Computed values

Q: What does GGA-PBE give for V substituting for Ta in TaNbN2 (P-6m2) (1 in 9)?
A: The density of states within about 0.4 eV of the Fermi energy is 0.203 states/eV per atom.